Calculations on BeZn$_{2}$CdS$_{4}$ [P$\bar{4}$2m] with PBEsol yield a hole mass (harmonic mean over directions) of 0.408 m_e, a shear modulus (Hill average) of 32.87 GPa, a Young's modulus (Hill average) of 86.40 GPa, an elastic constant C11 of 107.9 GPa and an elastic constant C12 of 64.54 GPa. Calculations on K2GaBiO4 [P2/m] with vdW-DF3-opt2 (remark: without LO-TO splitting) yield a highest zone-center phonon frequency of 484 cm-1. Calculations on Pb$_{3}$O$_{4}$ [Pbam] (ε_[010] = +4.5%, uniaxial) with PBEsol yield a calculated smallest direct gap of 1.448 eV. With EV93, we obtain for In$_{4}$NAs$_{2}$Sb [I$\bar{4}$2m] (at 0.5 GPa) a calculated band gap of 0.0 eV. With vdW-DF-cx, we obtain for Mg$_{3}$N$_{2}$ [R$\bar{3}$c] a calculated smallest direct gap of 1.323 eV. As measured, Mg3N2 (anti-bixbyite, Ia-3) has a band gap of 2.8 eV. Calculations on Hf$_{2}$ZrTi$_{3}$N$_{6}$ [C2/m] (ε_[100] = +0.8%, uniaxial) with PBEsol yield a volume of 10 Å³/atom. With PBEsol, we obtain for CaGeC [P4/nmm] a resistivity times mean free path, ρλ (in the basal plane) of 25.90 10⁻¹⁶ Ω m², a resistivity times mean free path, ρλ (along c) of 28.39 10⁻¹⁶ Ω m², a Poisson's ratio (Hill average) of 0.220, a longitudinal speed of sound in a polycrystal of 5.475 km/s, a transverse speed of sound in a polycrystal of 3.280 km/s and an elastic Debye temperature of 418.4 K. Calculations on AlTe [P6$_{3}$/mmc] with PBEsol+D3(BJ) yield a density of states within about 0.2 eV of the Fermi level of 0.277 states/eV per atom and a mean Fermi velocity of 5.496 10⁵ m/s. Calculations on Sr$_{3}$Ca$_{3}$CoCu$_{2}$Al$_{3}$ [Cm] with PET-OMat-S (machine-learned potential) yield a volume of 31 Å³/atom. Calculations on Na$_{2}$N$_{3}$Br [P4/mbm] with revTPSS yield a calculated smallest direct gap of 3.175 eV. Calculations on TiCo4Pt [F-43m] with r2SCAN+rVV10 (remark: doubtful) yield a density of states within about 0.2 eV of the Fermi level of 1.139 states/eV per atom, a spin polarisation near the Fermi level of -58.02 % and a largest spin moment on one atom of 1.828 μB. With PBEsol, we obtain for TaAlPt$_{3}$ [Cmcm] (lattice fixed to that of TaAlRu$_{3}$) (remark: without LO-TO splitting) a highest zone-center phonon frequency of 346 cm-1.